Simulation summary

α-cristobalite SiO2(101) with 4.9 single silanols per nm², band of the rock of CH3 bonded to C (mixed with the C-C stretch of CH3 bonded to C; the 3rd highest in wavenumber of 3 such; one mode per cell) at the reacting site after the step O-H* + SiMe3(NEt2) → O-SiMe2(NEt2)* + CH4, 1.6 nm² cell by r²SCAN+rVV10 (remark: the product may have lower forms) => relative contribution of the named vibration to the band 48 %